{"formula": "Hf3Pt3GaSn2", "sg": "Imm2", "case": "(051) surface", "xc": "r²SCAN", "surface energy [J/m2]": 1.77}
{"formula": "Ba2IrO5", "sg": "Pnma, orthorhombic", "xc": "HSE", "calculated least direct gap [eV]": 2.08}
{"formula": "Hf2Y", "sg": "P6/mmm, hexagonal", "case": "(11-22) facet", "xc": "r²SCAN", "surface energy [J/m2]": 1.62}
{"formula": "N6Pb2Sc4Ta3", "sg": "R3m, rhombohedral", "xc": "r²SCAN", "magnetic moment [μB/atom]": 0.00}
{"formula": "Zr6ON6", "sg": "P3m1", "xc": "r²SCAN", "density [g/cm³]": 6.84, "energy above competing phases [meV/atom]": 78, "states at Fermi level [per eV per atom]": 0.02}
{"formula": "ordered Ba1.5Sr1.5ScIrO6", "sg": "R32, rhombohedral", "case": "(11-20) facet", "xc": "r²SCAN", "surface energy [J/m2]": 0.92}
{"formula": "Cr2Mo", "sg": "Fd-3m, cubic", "xc": "r²SCAN", "bulk modulus [GPa]": 273}
{"formula": "Pt4Te7", "sg": "P3m1, trigonal", "xc": "r²SCAN+rVV10", "bulk modulus [GPa]": 42}
{"formula": "Co2Dy2Sn", "sg": "Immm, orthorhombic", "xc": "r²SCAN", "remark": "4f moments left out", "magnetic moment [μB/atom]": 0.31}
{"formula": "kappa-phase Hf9Mo4P", "case": "He at an interstitial site", "xc": "r²SCAN", "remark": "in a cell of 28 atoms", "binding energy of one added He atom [eV]": -2.53, "volume that one added He atom takes up [Å³]": 5.2}
{"formula": "Fr6Sb3Sc", "sg": "P21/m, monoclinic", "xc": "r²SCAN+rVV10", "magnetic moment [μB/atom]": 0.00}
{"formula": "Fe8O14Ti", "sg": "R3, rhombohedral", "xc": "r²SCAN+U", "largest atomic moment [μB]": 3.95, "lead of parallel spins over the best other order [meV per magnetic atom]": -225}
{"formula": "CoGa2Ir", "sg": "Fm-3m, cubic", "case": "without spin polarization", "xc": "r²SCAN+rVV10", "volume [Å³/atom]": 12.7}
{"formula": "Os2PTb", "sg": "P21/c, monoclinic", "case": "(0 1 0) facet", "xc": "r²SCAN", "remark": "perhaps lowered by a distortion", "surface energy [J/m2]": 1.50}
{"formula": "Wadsley–Roth Nb9O25V", "case": "(1 0 0) facet", "xc": "r²SCAN", "ionization potential [eV]": 7.52}
{"formula": "ordered Mg0.5Zn0.5CN2", "sg": "I212121, orthorhombic", "xc": "r²SCAN+rVV10", "formation energy [eV/atom]": -0.42}
{"formula": "As2HfO5", "sg": "Pbcn, orthorhombic", "xc": "r²SCAN", "density [g/cm³]": 5.95, "energy above competing phases [meV/atom]": 67, "cohesive energy [eV/atom]": 5.44}
{"formula": "F16W3", "sg": "P-1, triclinic", "xc": "r²SCAN+rVV10", "magnetic moment [μB/atom]": 0.00}
{"formula": "Mo3O12Rh2", "sg": "Pbcn, orthorhombic", "xc": "r²SCAN", "density [g/cm³]": 4.14, "energy above competing phases [meV/atom]": 11, "cohesive energy [eV/atom]": 5.36}
{"formula": "LaPt", "sg": "Pnma, orthorhombic", "xc": "r²SCAN", "calculated band gap [eV]": 0.00, "lab value": "LaPt (Cmcm): band gap 0 eV (a metal, no gap)"}
{"formula": "AsCu11", "sg": "P4/mmm, tetragonal", "xc": "r²SCAN", "bulk modulus [GPa]": 152}
{"formula": "K2ZnNiO4", "sg": "P2/c", "xc": "r²SCAN", "volume [Å³/atom]": 11.9}
{"formula": "kyawthuite (bismuth antimonate)", "sg": "C2/c, monoclinic", "xc": "r²SCAN", "magnetic moment [μB/atom]": 0.00}
{"formula": "Rh3Pt3Sn2Bi4", "sg": "C2/m", "xc": "r²SCAN+rVV10", "bulk modulus [GPa]": 135}